Simulation summary

r2SCAN+U run on rhombohedral Zn3MnFe8O16 (R3m, rhombohedral) finished: net spin moment = 0.00 μB/atom